Computed values

r²SCAN+rVV10 run on ScGaAlN3 (No. 156), neutral point defect Ga_Sc, 24-atom cell, from the pure elements (remark: doubtful: it includes the strain energy of another functional's geometry) finished: ΔEf = 3.93 eV